DFT results

Within PBEsol, Lu4HfO4Se4 (space group C2/m) is found to have a directionally averaged hole effective mass (harmonic mean) of 0.434 m_0.
Ga2BP3 (space group P3m1) was studied in WC, where its directionally averaged hole effective mass (harmonic mean) equals 0.240 m_0.
Within PBE, Ti2N2O (space group Cmc21) (+0.5% uniaxial strain along [100]) (remark: doubtful) is found to have a directionally averaged hole effective mass (harmonic mean) of 2.021 m_0.
MgHgSeTe (space group R3m) was studied in PBE+D3, where its directionally averaged hole effective mass (harmonic mean) equals 0.147 m_0.
Within PBE, KNaCl2 (space group P-3m1) (+0.75% biaxial strain in the (0001) plane) is found to have a directionally averaged hole effective mass (harmonic mean) of 1.553 m_0, an elastic strain energy of 0.196 meV per atom and a ⟨σ_∥⟩ (tension positive) of 0.298 GPa.
Within GLLB-SC, cotunnite-type strontium hydride is found to have a directionally averaged hole effective mass (harmonic mean) of 2.728 m_0.
BaSrZr2O6 (space group Amm2) (+1.5% shear strain between [010] and [001]) was studied in optB86b-vdW (remark: doubtful), where its directionally averaged hole effective mass (harmonic mean) equals 1.412 m_0.
Within revPBE+D3(BJ), Al2SeS (space group P-6m2) is found to have a directionally averaged hole effective mass (harmonic mean) of 0.472 m_0.